yttrium palladium selenide (Y2PdSe) (space group R-3m) was studied in SevenNet-l3i5 (machine-learned potential), where its lowest zone-centre optic mode frequency (negative when imaginary) equals 77.55 cm^-1.

Within SevenNet-0 (machine-learned potential), hafnium vanadium carbide (Hf2VC3) (space group I4/mmm) is found to have a lowest zone-centre optic mode frequency (negative when imaginary) of 101.0 cm^-1.

Within PET-OMat-S (machine-learned potential), the La-Ag-Al compound La5Ag4Al (space group P4/mmm) is found to have a lowest zone-centre optic mode frequency (negative when imaginary) of 29.77 cm^-1.

the Fe-Pd-Ni compound Fe2PdNi6 (space group C2/m) was studied in MACE-MPA-0 (machine-learned potential), where its lowest zone-centre optic mode frequency (negative when imaginary) equals 111.6 cm^-1.